Simulation summary

C12H20N2NiO12 (P-1)
functional: r2SCAN+U+rVV10
per-atom electron population of the occupied C(2p) states: 2.5
carbon 2p band centre (filled states only, valence band top at zero): -5.24 eV
per-atom electron population of the occupied O(2p) states: 4.9
oxygen 2p band centre (filled states only, valence band top at zero): -3.62 eV

Cs3Na2TiP3 (Cmce)
functional: r2SCAN+rVV10
per-atom electron population of the occupied Cs(5p) states: 5.9
cesium 5p band centre (filled states only, valence band top at zero): -9.50 eV
per-atom electron population of the occupied Ti(3d) states: 2.7
titanium 3d band centre (filled states only, valence band top at zero): -1.33 eV
per-atom electron population of the occupied P(3p) states: 4.5
phosphorus 3p band centre (filled states only, valence band top at zero): -1.12 eV

Cs3AuO (P6_3/mmc)
functional: r2SCAN+rVV10
per-atom electron population of the occupied Cs(5p) states: 5.9
cesium 5p band centre (filled states only, valence band top at zero): -8.43 eV
per-atom electron population of the occupied Au(5d) states: 10
gold 5d band centre (filled states only, valence band top at zero): -2.66 eV
per-atom electron population of the occupied O(2p) states: 5.4
oxygen 2p band centre (filled states only, valence band top at zero): -0.19 eV

SrScPt2In (I-4m2)
functional: r2SCAN
per-atom electron population of the occupied In(5p) states: 2.4
occupied In 5p band centre relative to E_F: -2.99 eV

Pd6Cu3In (P2_1/m)
functional: r2SCAN
per-atom electron population of the occupied Pd(4d) states: 9.4
occupied Pd 4d band centre relative to E_F: -2.58 eV
per-atom electron population of the occupied Cu(3d) states: 9.8
occupied Cu 3d band centre relative to E_F: -2.03 eV
per-atom electron population of the occupied In(5s) states: 1.1
occupied In 5s band centre relative to E_F: -6.31 eV

TiAl (Pmma)
functional: r2SCAN
per-atom electron population of the occupied Ti(3d) states: 3.0
occupied Ti 3d band centre relative to E_F: -1.62 eV
per-atom electron population of the occupied Al(3p) states: 2.4
occupied Al 3p band centre relative to E_F: -3.24 eV

K2PuBr2Cl4 (C2/m)
functional: r2SCAN+U
per-atom electron population of the occupied K(3p) states: 6.0
potassium 3p band centre (filled states only, valence band top at zero): -11.92 eV
per-atom electron population of the occupied Pu(6d) states: 2.3
per-atom electron population of the occupied Pu(5f) states: 4.9
plutonium 5f band centre (filled states only, valence band top at zero): -1.60 eV
per-atom electron population of the occupied Br(4p) states: 5.4

La2Pd5Si (I4mm)
functional: r2SCAN
per-atom electron population of the occupied La(5d) states: 1.9
occupied La 5d band centre relative to E_F: -3.05 eV
per-atom electron population of the occupied La(4f) states: 0.2
occupied La 4f band centre relative to E_F: -2.56 eV
per-atom electron population of the occupied Pd(4d) states: 9.3
occupied Pd 4d band centre relative to E_F: -3.36 eV

HfCo4Pd (F-43m)
functional: r2SCAN
per-atom electron population of the occupied Hf(5d) states: 3.2
occupied Hf 5d band centre relative to E_F: -2.85 eV
per-atom electron population of the occupied Co(3d) states: 7.7
occupied Co 3d band centre relative to E_F: -2.89 eV
per-atom electron population of the occupied Pd(4d) states: 9.3
occupied Pd 4d band centre relative to E_F: -3.39 eV

CH10Cl3MnNO2 (P2_1/c)
functional: r2SCAN+U+rVV10
per-atom electron population of the occupied C(2p) states: 3.1
carbon 2p band centre (filled states only, valence band top at zero): -5.11 eV
per-atom electron population of the occupied O(2p) states: 5.0
oxygen 2p band centre (filled states only, valence band top at zero): -5.10 eV
per-atom electron population of the occupied Cl(3p) states: 5.7
chlorine 3p band centre (filled states only, valence band top at zero): -1.91 eV

TiNbAl2 (I-4m2)
functional: r2SCAN
per-atom electron population of the occupied Ti(3d) states: 2.9
occupied Ti 3d band centre relative to E_F: -1.62 eV
per-atom electron population of the occupied Nb(4d) states: 4.5
occupied Nb 4d band centre relative to E_F: -2.07 eV
per-atom electron population of the occupied Al(3p) states: 2.2
occupied Al 3p band centre relative to E_F: -3.08 eV

HfFeGa5 (P4/mmm)
functional: r2SCAN
per-atom electron population of the occupied Hf(5d) states: 3.3
occupied Hf 5d band centre relative to E_F: -3.24 eV
per-atom electron population of the occupied Fe(3d) states: 7.0
occupied Fe 3d band centre relative to E_F: -2.38 eV
per-atom electron population of the occupied Ga(4s) states: 1.0
occupied Ga 4s band centre relative to E_F: -7.16 eV

CrCoRu (P21/m)
functional: r2SCAN
per-atom electron population of the occupied Cr(3d) states: 5.0
occupied Cr 3d band centre relative to E_F: -2.38 eV
per-atom electron population of the occupied Co(3d) states: 7.7
occupied Co 3d band centre relative to E_F: -2.53 eV
per-atom electron population of the occupied Ru(4d) states: 7.3
occupied Ru 4d band centre relative to E_F: -3.02 eV

Cr4SnSe8 (F-43m)
functional: r2SCAN
per-atom electron population of the occupied Cr(3d) states: 4.7
occupied Cr 3d band centre relative to E_F: -1.92 eV
per-atom electron population of the occupied Sn(5s) states: 1.3
occupied Sn 5s band centre relative to E_F: -8.28 eV
per-atom electron population of the occupied Sn(5p) states: 1.9
per-atom electron population of the occupied Se(4p) states: 4.5

Sc3MgPd4 (R-3m)
functional: r2SCAN
per-atom electron population of the occupied Sc(3d) states: 1.8
occupied Sc 3d band centre relative to E_F: -2.46 eV
per-atom electron population of the occupied Pd(4d) states: 9.3
occupied Pd 4d band centre relative to E_F: -3.59 eV

descloizite (PbZnVO4(OH))
functional: r2SCAN
per-atom electron population of the occupied Pb(6s) states: 1.9
lead 6s band centre (filled states only, valence band top at zero): -5.15 eV
per-atom electron population of the occupied Pb(6p) states: 0.8
lead 6p band centre (filled states only, valence band top at zero): -3.35 eV
per-atom electron population of the occupied Zn(3d) states: 9.9
zinc 3d band centre (filled states only, valence band top at zero): -4.38 eV

K2Ti(O2)F4·H2O (P21/c)
functional: r2SCAN
per-atom electron population of the occupied H(1s) states: 0.3
hydrogen 1s band centre (filled states only, valence band top at zero): -7.74 eV
per-atom electron population of the occupied F(2p) states: 5.6
fluorine 2p band centre (filled states only, valence band top at zero): -4.10 eV

Hf3Ti3In2 (Pmmm)
functional: r2SCAN
per-atom electron population of the occupied In(5p) states: 2.6
occupied In 5p band centre relative to E_F: -2.68 eV

Ba2NiCu3Si2 (P3m1)
functional: r2SCAN
per-atom electron population of the occupied Ba(5p) states: 6.0
occupied Ba 5p band centre relative to E_F: -14.13 eV
per-atom electron population of the occupied Ni(3d) states: 9.0
occupied Ni 3d band centre relative to E_F: -1.76 eV
per-atom electron population of the occupied Cu(3d) states: 9.8
occupied Cu 3d band centre relative to E_F: -3.56 eV

dittmarite-type NH4NiPO4·H2O
functional: r2SCAN+U+rVV10
per-atom electron population of the occupied N(2p) states: 4.2
nitrogen 2p band centre (filled states only, valence band top at zero): -7.39 eV
per-atom electron population of the occupied H(1s) states: 0.4
hydrogen 1s band centre (filled states only, valence band top at zero): -7.62 eV
per-atom electron population of the occupied Ni(3d) states: 8.2
nickel 3d band centre (filled states only, valence band top at zero): -2.20 eV

KNaCa2Cl6 (R3)
functional: r2SCAN+rVV10
per-atom electron population of the occupied K(3p) states: 6.0
potassium 3p band centre (filled states only, valence band top at zero): -10.80 eV
per-atom electron population of the occupied Cl(3p) states: 5.8
chlorine 3p band centre (filled states only, valence band top at zero): -0.85 eV

BaCoSn (P4/nmm)
functional: r2SCAN+rVV10
per-atom electron population of the occupied Ba(5p) states: 6.0
occupied Ba 5p band centre relative to E_F: -13.76 eV
per-atom electron population of the occupied Co(3d) states: 7.8
occupied Co 3d band centre relative to E_F: -2.25 eV
per-atom electron population of the occupied Sn(5s) states: 1.6
occupied Sn 5s band centre relative to E_F: -7.37 eV

Sr4SeS3 (C2/m)
functional: r2SCAN+rVV10
per-atom electron population of the occupied Se(4p) states: 5.5
selenium 4p band centre (filled states only, valence band top at zero): -1.00 eV
per-atom electron population of the occupied S(3p) states: 5.5
sulfur 3p band centre (filled states only, valence band top at zero): -1.24 eV

CsRbCdSn (P2_1/m)
functional: r2SCAN
per-atom electron population of the occupied Cs(5p) states: 6.0
cesium 5p band centre (filled states only, valence band top at zero): -10.14 eV
per-atom electron population of the occupied Rb(4p) states: 6.0
rubidium 4p band centre (filled states only, valence band top at zero): -12.60 eV
per-atom electron population of the occupied Cd(4d) states: 10
cadmium 4d band centre (filled states only, valence band top at zero): -8.81 eV